Computed values

r²SCAN gives Ge substituting for In (site 2 of 2) in InGaSb2 (R3m) (1 in 8) a density of states within about 0.4 eV of the Fermi level of 0.119 states/eV per atom. r2SCAN+rVV10 gives the Ag_Ni defect (site 3 of 3) in Ca2 Ir1 Ni4 Sb3 (C222) (1 in every 12 substituted) a density of states within about 0.4 eV of the Fermi level of 0.743 states/eV per atom.